We ran optB88-vdW//rev-vdW-DF2 on the splitting of the cyclic adsorbate CH₂CH₂CHCHCH into adsorbed CpH and one hydrogen adatom on the silicon-terminated (10-12) facet of NbSi₂ (remark: the same calculation in rev-vdW-DF2 missed its lab check; the surface itself rearranges; the barrier may be far too high, as the path may not begin at the reactant's lowest pose) and found that its activation energy (E_a) relative to the adsorbed reactant state is 1.39 eV.
When H transfer from adsorbed SiHF₂ to the Ni/Si-terminated NiSi(010) surface (unit cell with b < a < c) to give SiF₂* and H* is calculated with rev-vdW-DF2 (remark: this method missed its lab check), the activation energy (E_a) relative to the adsorbed reactant state is 0.25 eV.
When CHCHCH(ads) → C₂H₂(ads) + CH(ads) on mixed-terminated (N/Ti) TiN(100) is calculated with r2SCAN+rVV10//rev-vdW-DF2 (remark: the same calculation in rev-vdW-DF2 missed its lab check), the activation energy (E_a) relative to the adsorbed reactant state is 1.95 eV.
We ran rev-vdW-DF2 on the bond scission of adsorbed SiHCH₃ that gives SiCH₃* and H* on ruthenium (0001) (remark: this method missed its lab check; a bond is so stretched that an adsorbate may be little more than its pieces) and found that its activation energy (E_a) relative to the adsorbed reactant state is 0.15 eV.
When the reaction N2* → 2 N* on Si-terminated tetragonal MoSi2(112) precovered with 16.9 Si per nm² (cell cross-section 1.24 nm^2) is calculated with rev-vdW-DF2 (remark: this method missed its lab check on clean surfaces' barriers; the surface itself rearranges; the layer rearranges into a lower form than its reference; the layer has a lower arrangement that the search missed; counts from the reactant's rearranged layer), the activation energy (E_a) relative to the adsorbed reactant state is 0.58 eV and the transition-state energy relative to the separately adsorbed products is 1.94 eV.
We ran r2SCAN+rVV10//rev-vdW-DF2 on the reaction Mo(N(CH3)2)2(NH2)* → Mo(HN(CH3)2)(N(CH3)2)(NH)* on Mo/N-terminated β-Mo2N(001) (remark: the same calculation in rev-vdW-DF2 missed its lab check) and found that its activation energy (E_a) relative to the adsorbed reactant state is 1.14 eV.
When Al(C₂H₅)₂Cl(ads) → Al(C₂H₅)Cl(ads) + C₂H₅(ads) on RuAl(100) with Al termination is calculated with r2SCAN+rVV10//rev-vdW-DF2 (remark: the same calculation in rev-vdW-DF2 missed its lab check; the saddle has no imaginary mode on a rigid slab), the activation energy (E_a) relative to the adsorbed reactant state is 1.01 eV and the energy of the activated complex relative to the reactant in the gas phase is -1.11 eV.
When the reaction Ti(CH3)* → Ti* + CH3* on Si-terminated C49-TiSi2(021) (axes a < c < b) is calculated with RPBE//rev-vdW-DF2, the activation energy (E_a) relative to the adsorbed reactant state is 1.24 eV.
When Si₂Cl₆* → SiCl₂SiCl₃* + Cl* on Si-terminated TiSi(210) (b < c < a) is calculated with RPBE//rev-vdW-DF2 (remark: DFT didn't follow the whole path; the saddle is mainly another motion than the bond's breaking; the reactant is unbound in this method, so this means little), the activation energy (E_a) relative to the adsorbed reactant state is 0.27 eV.
We ran r2SCAN+rVV10//rev-vdW-DF2 on the conversion of surface-bound AlH(N(CH₃)₂) to surface-bound Al(N(CH₃)₂) plus one H adatom on the aluminum/scandium-terminated (111) face of Al₃Sc (remark: the same calculation in rev-vdW-DF2 missed its lab check) and found that its activation energy (E_a) relative to the adsorbed reactant state is 0.50 eV.
We ran r2SCAN+rVV10//rev-vdW-DF2 on the reaction CH3NCH* → CH3N* + CH* on Si-terminated CoSi2(111) precovered with 13.5 Si per nm² (1.12 nm² cell) (remark: the same calculation in rev-vdW-DF2 missed its lab check on clean surfaces' barriers; the surface itself rearranges) and found that its activation energy (E_a) relative to the adsorbed reactant state is 1.26 eV, its transition-state energy relative to the separately adsorbed products is 2.34 eV and its E_TS(covered) − E_TS(clean), both relative to the gas phase is -0.37 eV.
We ran rev-vdW-DF2 on the bond scission of adsorbed Al(CH₃)₃F that gives Al(CH₃)₃* and F* on tungsten (110) (remark: this method missed its lab check; a pose with a barely broken bond is lower; only an estimate, as no saddle converged; the top lies below the separated reactants or products) and found that its activation energy (E_a) relative to the adsorbed reactant state is -0.01 eV.
When I atom transfer from adsorbed SiF₂I to the Si-terminated NiSi₂(111) surface, leaving SiF₂* is calculated with r2SCAN+rVV10//rev-vdW-DF2 (remark: the same calculation in rev-vdW-DF2 missed its lab check), the activation energy (E_a) relative to the adsorbed reactant state is 0.72 eV.
We ran optB88-vdW//rev-vdW-DF2 on the reaction Al(C2H5)3* → Al(C2H5)2* + C2H5* on Al-terminated θ-CuAl2(001) precovered with 1.1 dmap per nm² (1.83 nm² cell, dmap: 1-dimethylamino-2-propoxide) (remark: the same calculation in rev-vdW-DF2 missed its lab check on clean surfaces' barriers; it may split as it lands; the saddle has no imaginary mode on a rigid slab; the saddle is mainly another motion than the bond's breaking) and found that its activation energy (E_a) relative to the adsorbed reactant state is 0.31 eV.
When the surface reaction CoCl* → Co* + Cl* on the Al/Co-terminated CoAl(110) surface is calculated with rev-vdW-DF2 (remark: this method missed its lab check; the program warned about an electronic state), the activation energy (E_a) relative to the adsorbed reactant state is 0.44 eV.
When the reaction PF3* → PF2* + F* on Si-terminated Mo3Si(110) is calculated with r2SCAN+rVV10//rev-vdW-DF2 (remark: the same calculation in rev-vdW-DF2 missed its lab check), the activation energy (E_a) relative to the adsorbed reactant state is 0.97 eV and the energy of the activated complex relative to the reactant in the gas phase is -0.71 eV.